PBEsol predicts that a neutral Ga interstitial in Sr2AgGa3Ge4 [P-4m2] (30-atom cell, from the pure elements) has a defect formation enthalpy ΔH_f of 1.58 eV.
MACE-MPA-0 (machine-learned potential) predicts that Sc5Bi2Sb2Te [C2/m] has a bulk modulus B_0 of 62 GPa.
r2SCAN gives Cd2ZnHg3S3Se3 [Cm] a calculated density of 6.432 g/cm³, an average distance from each atom to its closest neighbor of 2.533 Å, an a-axis lattice constant of 18.35 Å, a lattice parameter b of 4.188 Å, a c of 8.463 Å and a β angle of the conventional unit cell of 103.5 degrees.
r2SCAN+SOC predicts that Hf substituting for Sc (11-fold site) in Sc6RuTe2 [P31m] (1 in 18) has a density of states within about 0.4 eV of the Fermi energy of 0.842 states/eV per atom.